{"compound": "free pair of neutral sodium and zinc atoms", "system": "lowest-energy electronic state found", "method": "scalar-relativistic r2SCAN", "highest occupied orbital energy (0.15 Å apart) [eV]": -2.45, "highest occupied orbital energy (0.2 Å apart) [eV]": -2.79, "highest occupied orbital energy (0.25 Å apart) [eV]": -3.34, "highest occupied orbital energy (0.3 Å apart) [eV]": -2.12, "highest occupied orbital energy (0.35 Å apart) [eV]": -2.22, "highest occupied orbital energy (0.4 Å apart) [eV]": -2.62}
{"compound": "MoSi₂(110) surface step SiHF(a) → SiH(a) + F(a) (tetragonal phase, Mo/Si-terminated)", "method": "RPBE//rev-vdW-DF2", "activation barrier from the adsorbed reactant [eV]": 0.87}
{"compound": "polar orthorhombic (Pca21) ZrO2 with Nd on 12.5% of the cation sites and compensating vacancies on 3.12% of the O sites", "system": "stress-free, one quasi-random Zr28Nd4O62 cell", "method": "r2SCAN+rVV10", "remark": "the polar phase is strongly distorted", "volume per cation site [Å³]": 34.91, "mean polar displacement of the anions from their fluorite sites [Å]": 0.174}
{"compound": "β-Si3N4", "space_group": "P63/m", "system": "B on Si's site next to interstitial H, charge 0, C1 symmetry, local vibrational mode: the highest of 4, mainly a stretch of N-H", "method": "r2SCAN meta-GGA", "harmonic wavenumber [cm-1]": 3516, "harmonic wavenumber (D in place of the defect's H) [cm-1]": 2561, "harmonic wavenumber (¹⁵N in place of ¹⁴N at an N 1.01 Å from the defect's H) [cm-1]": 3509}
{"compound": "a-In-Ga-O (cation ratio In:Ga = 2:1)", "system": "O atom (bonded to 2 In and 2 Ga; to 3 In and 1 Ga without the defect; 2.69 Å from the defect) at interstitial H (charge +1; as a hydroxyl; nearest metals Ga at 2.3 Å, Ga at 2.5 Å, In at 2.7 Å, In at 3.1 Å and In at 3.3 Å)", "method": "LAK on r2SCAN geometries", "remark": "such values missed their lab check; a learned potential made the glass; includes a lasting rearrangement of the glass", "quadrupole coupling C_Q of ¹⁷O [MHz]": -1.70}
{"compound": "additional iridium atom in the amorphous Si₃N₄ matrix", "system": "charge state q = +1, arithmetic mean over cells", "method": "PBEsol on r2SCAN geometries", "remark": "not checked against measurements; a learned potential made the glass; the guest binds to a flaw of the glass in some cells; a lower path may be missing", "barrier to migrate 10 Å from its lowest site [eV]": 3.68}
{"compound": "the transition state in the aqueous cleavage of the Ga-O bond of Ga(OH)2(H2O)-OGa(OH)2(H2O) (a cluster model of Ga2O3) by water (helped by NH3)", "system": "3 further explicit waters, etchant at 1 mol/L, hydrolysis; at this point: Ga-O breaks", "method": "ωB97M-V/SMD//B3LYP-D4", "Ga-O Wiberg bond order (bond to the leaving group)": 0.15, "intrinsic atomic orbital charge on the central Ga [e]": 1.33, "intrinsic atomic orbital charge on the leaving O [e]": -0.87}
{"compound": "amorphous indium gallium zinc oxide with an atomic ratio of In:Ga:Zn = 4:2:3", "system": "In atom (with a share of the trapped electrons; neighbours O at 2.13, 2.23, 2.26, 2.26 and 2.31 Å; nearest metal In at 2.75 Å; 2.09 Å from the defect) at an O vacancy holding one H (charge -1; as H on metal; the missing O was bonded to 3 In; nearest metals In at 1.4 Å, In at 2.1 Å, In at 2.3 Å, Zn at 2.9 Å and Zn at 3.3 Å)", "method": "r2SCAN meta-GGA", "remark": "a learned potential made the glass; it may ionize in a larger cell; metals trap two of the electrons, and in HSE06 such forms are almost never as stable as charge +1", "gain of s electrons in the atom's sphere (relative to the same atom without the defect)": 0.10}
{"compound": "CuSe", "space_group": "No. 63", "system": "crystal structure from r²SCAN, cell edges a, b, c in order of increasing length", "method": "PBEsol + Boltzmann transport with a constant mean free path", "remark": "not checked against measurements", "transverse orbital magnetoresistance Δρ/ρ (averaged over three axes, with field times mean free path at 100 T nm) [%]": 0.92, "transverse orbital magnetoresistance Δρ/ρ (averaged over three axes, with field times mean free path at 1000 T nm) [%]": 31, "longitudinal orbital magnetoresistance Δρ/ρ (averaged over three axes, with field times mean free path at 100 T nm) [%]": 0.48, "longitudinal orbital magnetoresistance Δρ/ρ (averaged over three axes, with field times mean free path at 1000 T nm) [%]": 6.6}
{"compound": "gaseous Fe(C2H4)(CO)3", "system": "name: tricarbonyl(ethylene)iron", "method": "ωB97X-D3(BJ)", "remark": "a ground state's spin is unsure", "zero-point energy [eV]": 2.104}
{"compound": "dissociation of adsorbed SiHCH₃ into SiCH₃* and H* on Si-terminated TaSi₂(101̄2)", "method": "r2SCAN+rVV10//rev-vdW-DF2", "remark": "the same calculation in rev-vdW-DF2 missed its lab check; the surface itself rearranges", "activation barrier from the adsorbed reactant [eV]": 0.08}
{"compound": "antipolar Pbca HfO₂ (001) slab in vacuum (6 cation layers)", "system": "planes indexed in a 10.0 Å × 5.2 Å × 5.0 Å cell, no surface passivation, after in-plane cell relaxation, using pre-relaxation areas", "method": "r2SCAN on r2SCAN+rVV10 geometries", "remark": "not checked against measurements", "surface energy (mean of both faces) [J/m2]": 1.92, "energy relative to the bulk monoclinic (P21/c) phase [meV per cation]": 563.2, "energy of the crystal that it was cut from relative to the bulk monoclinic (P21/c) phase [meV per cation]": 44.1, "magnitude of the difference between its faces' vacuum levels [eV]": 0.00}
{"compound": "the gas-phase ion-pair formation e⁻ + Ti(NH2) → Ti⁺ + NH2⁻ + e⁻", "method": "CCSD(T)//ωB97X-D3(BJ)", "remark": "not checked against measurements", "thermochemical threshold energy at 0 K [eV]": 9.62}
{"compound": "CH₃C(O)CHCHCHCH* + O* → CH₂C(O)CHCHCHCH* + OH* step on the (111) surface of Rh", "method": "RPBE//rev-vdW-DF2", "remark": "not checked against measurements", "reaction energy (each species adsorbed separately) [eV]": 0.16}
{"compound": "α-quartz SiO2", "space_group": "P3221", "system": "C on Si's site next to interstitial O, charge 0, C1 symmetry, local vibrational mode: the 3rd highest of 5, mainly a stretch of O-O, in a phonon gap", "method": "r2SCAN meta-GGA", "remark": "its lab check passed, but had no case like this", "harmonic wavenumber [cm-1]": 965, "harmonic wavenumber (¹³C in place of ¹²C at the defect's C) [cm-1]": 961, "harmonic wavenumber (¹⁸O in place of ¹⁶O at the defect's O) [cm-1]": 943, "harmonic wavenumber (¹⁸O in place of ¹⁶O at an O 1.45 Å from the defect's O) [cm-1]": 947}
{"compound": "a-In-Zn-O (cation ratio In:Zn = 1:1)", "system": "metal atom (of those within 4 Å) whose 1s level changes most at an O vacancy (charge +2)", "method": "LAK ΔSCF on r2SCAN geometries", "remark": "not checked against measurements; a learned potential made the glass; without the cell's charged background, about 0.2 eV higher per unit of positive charge; some sites aren't minima in HSE06; some sites include a lasting rearrangement of the glass", "core-level In 3d binding-energy shift (relative to its element's mean in the defect-free film, mean over 7 sites where that is In) [eV]": 0.10, "core-level In 3d binding-energy shift (relative to its element's mean in the defect-free film, lowest of 7 sites where that is In) [eV]": -0.26, "core-level In 3d binding-energy shift (relative to its element's mean in the defect-free film, highest of 7 sites where that is In) [eV]": 0.35}
{"compound": "SiCl₄ adsorbed on AlN(101̄0) with one OH on each top Al and one H on each top N", "system": "coverage 1.08 per nm², reacted: split into SiCl3 (on O) and Cl (unbound), 1 Si-Cl bond opened", "method": "rev-vdW-DF2//r2SCAN+rVV10", "remark": "not checked against measurements; the surface is metastable, as it has a lower form; other products may be lower", "reactive adsorption energy from the gas (negative if exothermic) [eV]": -1.30}
{"compound": "amorphous InGaZnO4 (cooled at 270 K/ps)", "system": "In atom (with a share of the trapped electrons; neighbours O at 2.17, 2.23, 2.35 and 2.37 Å; nearest metal Ga at 2.71 Å; 1.99 Å from the defect) at an O vacancy (charge 0; the missing O was bonded to 1 In and 2 Ga; nearest metals Ga at 1.7 Å, In at 2.0 Å, Ga at 2.1 Å, Ga at 3.0 Å and Zn at 3.3 Å)", "method": "r2SCAN meta-GGA", "remark": "not checked against measurements; a learned potential made the glass; with the core hole its sign may differ", "initial-state In 1s binding-energy shift (relative to its element's mean in the defect-free film) [eV]": 0.58, "initial-state In 1s binding-energy shift (relative to the same atom without the defect) [eV]": -0.02}
{"compound": "gaseous Ta(CF3)F4", "system": "name: tetrafluoro(trifluoromethyl)tantalum", "method": "ωB97X-D3(BJ)", "Ta-C distance [Å]": 2.198, "shortest Ta-F distance (center to ligand) [Å]": 1.848, "longest Ta-F distance (center to ligand) [Å]": 1.870, "smallest C-Ta-F angle [degrees]": 82, "largest C-Ta-F angle [degrees]": 127, "smallest F-Ta-F angle [degrees]": 92}
{"compound": "clean monoclinic ZrO₂(1̄11) substrate after HCOOH adsorption", "system": "non-dissociative adsorption, θ = 0.75 nm⁻²", "method": "r2SCAN+rVV10", "remark": "at best metastable, as a reacted form is lower in r2SCAN+rVV10", "shortest bond from adsorbate O to surface Zr [Å]": 2.09, "shortest bond from adsorbate C to surface O [Å]": 1.41, "largest change in C-O bond length on adsorption [Å]": 0.140, "largest change in O-H bond length on adsorption [Å]": -0.003, "largest change in C-H bond length on adsorption [Å]": -0.002}
{"compound": "the reaction SiCl2N(CH3)2* → N(CH3)2* + SiCl2* on Si-terminated CoSi2(111)", "method": "harmonic transition-state theory on RPBE//rev-vdW-DF2", "log10 of the forward rate constant in s⁻¹ (200 °C)": 5.4, "log10 of the forward rate constant in s⁻¹ (300 °C)": 6.8, "log10 of the forward rate constant in s⁻¹ (400 °C)": 7.8, "log10 of the backward rate constant in s⁻¹ (300 °C, per site at unit coverages)": 9.0}
{"compound": "SiH3(NEt2) adsorbed on bare Ru(0001)", "system": "coverage 0.99 per nm², reacted: split into SiC4H10N (on Ru) and 3 × H (on Ru), 2 Si-H and 1 C-H bonds opened", "method": "rev-vdW-DF2", "shortest bond from adsorbate Si to surface Ru [Å]": 2.35}
{"compound": "gas-phase dissociation GeCl2(OMe)⁺ → GeCl2⁺ + OCH3", "method": "ωB97M-V//ωB97X-D3(BJ)", "remark": "not checked against measurements", "dissociation energy at 0 K [eV]": 3.69}
{"compound": "the gas-phase reaction Rh(EtCp)(cod) → Rh(cod) + EtCp", "system": "cod: 1,5-cyclooctadiene", "method": "PBE0-D3(BJ)", "remark": "not checked against measurements", "bond dissociation enthalpy at 298 K [kJ/mol]": 377.4, "reaction entropy at 298 K and 1 bar [J/(mol K)]": 220}
{"compound": "electron-induced heterolytic dissociation PtCl₂(CO)₂ → PtCl₂(CO)⁻ + CO⁺ in the gas phase", "method": "ωB97M-V//ωB97X-D3(BJ)", "remark": "not checked against measurements", "thermochemical threshold energy at 0 K [eV]": 12.76}
{"compound": "gaseous RuF2Cl2", "system": "name: dichlorodifluororuthenium", "method": "binary-encounter-Bethe (BEB) theory on Hartree-Fock orbitals with an ωB97M-V threshold", "remark": "not checked against measurements; Hartree-Fock's electronic state may differ from DFT's; a ground state's spin is unsure", "peak total electron-impact ionization cross section [Å²]": 11.2, "electron energy at the peak of the ionization cross section [eV]": 92}
{"compound": "an isolated pair of neutral He and Ba atoms", "system": "lowest electronic state found", "method": "scalar-relativistic r2SCAN", "highest occupied orbital energy (0.1 Å apart) [eV]": -3.06, "highest occupied orbital energy (0.125 Å apart) [eV]": -3.25, "highest occupied orbital energy (0.15 Å apart) [eV]": -3.27, "highest occupied orbital energy (0.2 Å apart) [eV]": -1.92, "highest occupied orbital energy (0.25 Å apart) [eV]": -1.96, "highest occupied orbital energy (0.3 Å apart) [eV]": -1.88}
{"compound": "aqueous Si-O scission with the HF/H₃O⁺ pair as the etchant (Si(OSiH₃)F₂-OSiH₃ cluster for SiO₂)", "system": "3 additional explicit water molecules, 1 M preassociated etchant, associative pathway", "method": "r2SCAN-D4/SMD//B3LYP-D4", "remark": "this method missed its lab check", "Gibbs energy barrier at 25 °C (largest rise from the reactants or any minimum reached first) [kJ/mol]": 50.1, "log10 of the Eyring rate per bond in s⁻¹ (25 °C, 1 mol/L of preassociated etchant)": 4.0}
{"compound": "p(2×2)-O/Ir(111) (0.25 ML, fcc hollow)", "system": "O atom (in OH; bonded to H, and to Ir of the surface) of reacted EtCOOH (split into C3H5O (on Ir and O) and OH (on Ir)), areal coverage of 0.98 per square nanometer", "method": "r2SCAN ΔSCF on r2SCAN+rVV10 geometries", "remark": "its lab check passed, but had no case like this; other products may be lower", "core-level O 1s binding energy (from the Fermi level, calibrated to one measured line) [eV]": 529.58}
{"compound": "the gas-phase dissociative ionization e⁻ + HfCp2H → HfCpH + Cp⁺ + 2 e⁻", "method": "ωB97M-V//ωB97X-D3(BJ)", "remark": "not checked against measurements; a ground state's spin is unsure; spin-contaminated; a structure keeps a stray imaginary mode", "thermochemical threshold energy at 0 K [eV]": 13.18}
{"compound": "elementary step NiI₂* + * → NiI* + I* on Ni(111)", "method": "harmonic transition-state theory on rev-vdW-DF2", "remark": "this method missed its lab check on barriers; the saddle has no imaginary mode on a rigid slab", "log10 of the forward rate constant in s⁻¹ (200 °C)": 8.8, "log10 of the forward rate constant in s⁻¹ (300 °C)": 9.4, "log10 of the forward rate constant in s⁻¹ (400 °C)": 9.9, "log10 of the backward rate constant in s⁻¹ (300 °C, per site at unit coverages)": 11.6}
{"compound": "clean TiN(100) slab versus an a-Si₃N₄ slab with mixed termination (4.3 NH₂ + 4.3 NH per nm²)", "system": "initial uptake of bis(ethylcyclopentadienyl)ruthenium after the inhibitor acetic acid (100 Pa; a full layer wherever it stays), precursor pressure of 10 Pa", "method": "transition-state theory on rev-vdW-DF2//r2SCAN+rVV10 (no better than guessing on published processes)", "remark": "this method missed its lab check on sticking probabilities; first steps on ideal surfaces, not a film's selectivity; one patch of a glass that a learned potential made; the slab has a lower form; this approach missed its lab check on selectivity; uptake on Si3N4 may be too low; uptake on TiN(100) may be too low", "log10 of the uptake rate on TiN(100) over that on Si3N4 (150 °C)": -5.0, "log10 of the uptake rate on TiN(100) over that on Si3N4 (250 °C)": -4.0, "log10 of the uptake rate on TiN(100) over that on Si3N4 (350 °C)": -3.2}